First-principles data

Within r2SCAN meta-GGA, an H atom (neighbours Zn at 1.82 Å (which has 3 O), In at 1.85 Å (4 O); nearest O at 2.33 and 2.58 Å) at an O vacancy holding one H (charge 0; as H on metal; the missing O was bonded to 2 In and 1 Ga; nearest metals In at 1.7 Å, In at 2.1 Å, Ga at 2.9 Å, Zn at 3.0 Å and Ga at 3.1 Å) in amorphous InGaZnO₄ with a low mass density of 5.53 g cm⁻³ (remark: a learned potential made the glass; it may ionize in a larger cell; this form is never the stable one in HSE06) is found to have a net s spin on the atom (in its PAW sphere) of 0.045 electrons.
Within LAK on r²SCAN geometries, an O atom (neighbours Ga at 1.82 Å (which has 3 O), Ga at 1.87 Å (4 O), Ga at 1.91 Å (5 O); 3.06 Å from the defect) at an O vacancy holding one H (charge 0; as H on metal; the missing O was bonded to 1 In and 2 Ga; nearest metals Ga at 1.8 Å, Ga at 2.2 Å, In at 2.2 Å, Ga at 2.9 Å and Ga at 3.3 Å) in amorphous In-Ga-O with In:Ga = 1:5 (remark: a learned potential made the glass; it may ionize in a larger cell; this form is never the stable one in HSE06) is found to have a net s spin on the atom (in its PAW sphere) of 0.006 electrons and a net p spin on the atom (in its PAW sphere) of 0.038 electrons.
Within r2SCAN meta-GGA, an In atom (neighbours O at 2.04, 2.08, 2.14, 2.20 and 2.27 Å; nearest metal Zn at 3.19 Å; 5.29 Å from the defect) at an O vacancy (charge +1; the missing O was bonded to 2 In and 2 Zn; nearest metals Zn at 2.1 Å, In at 2.1 Å, Zn at 2.2 Å, In at 2.3 Å and Ga at 3.7 Å) in amorphous oxide with a metal composition of In:Ga:Zn = 5:1:6 (remark: a learned potential made the glass; the structure isn't a minimum in HSE06; it may ionize in a larger cell; this form is never the stable one in HSE06) is found to have a net s spin on the atom (in its PAW sphere) of 0.003 electrons, a net p spin on the atom (in its PAW sphere) of 0.001 electrons and a net d spin on the atom (in its PAW sphere) of 0.000 electrons.
Within HSE06 on r²SCAN geometries, a Zn atom (neighbours O at 1.86 and 1.94 Å; H at 1.65 Å; nearest metal Ga at 2.68 Å; 1.58 Å from the defect) at an O vacancy holding one H (charge 0; as H on metal; the missing O was bonded to 1 Ga and 3 Zn; nearest metals Zn at 1.6 Å, Ga at 1.9 Å, Zn at 2.3 Å, Zn at 2.3 Å and Ga at 3.2 Å) in amorphous Ga-Zn oxide (Ga:Zn = 1:5) (remark: a learned potential made the glass; it may ionize in a larger cell; this form is never the stable one in HSE06) is found to have a net s spin on the atom (in its PAW sphere) of -0.007 electrons, a net p spin on the atom (in its PAW sphere) of 0.009 electrons and a net d spin on the atom (in its PAW sphere) of 0.034 electrons.